[r2SCAN meta-GGA] Zr2MoPd (space group P4/mmm, tetragonal): work of adhesion to sapphire(0001) by r2SCAN = 1.45 J/m², wetting ratio with sapphire(0001) by r2SCAN = 0.43
[r2SCAN meta-GGA] Fe3CoB4 (space group Pm, monoclinic): work of adhesion to sapphire(0001) by r2SCAN = 1.33 J/m²
[r2SCAN meta-GGA] Li3Tl (space group Fm-3m, cubic): work of adhesion to sapphire(0001) by r2SCAN = 2.20 J/m², wetting ratio with sapphire(0001) by r2SCAN = 1.79
[r2SCAN meta-GGA] HfTaC2 (space group R-3m, rhombohedral): work of adhesion to sapphire(0001) by r2SCAN = 0.79 J/m², energy of the interface with sapphire(0001) by r2SCAN = 2.85 J/m², wetting ratio with sapphire(0001) by r2SCAN = 0.22
[r2SCAN meta-GGA] Cu3SnTe4 (space group I-42m, tetragonal), partner: sapphire(0001), face: (1 1 2): work of adhesion to sapphire(0001) by r2SCAN = 0.18 J/m²
[r2SCAN meta-GGA] HfTaB2 (space group Amm2, orthorhombic): work of adhesion to sapphire(0001) by r2SCAN = 1.33 J/m²